DFT results

With DFT-r2SCAN, we obtain for InN in P63mc (wurtzite structure) a Bader charge of In on the site beside 4 N of 1.54 e and a Bader charge of N on the site beside 4 In of -1.54 e.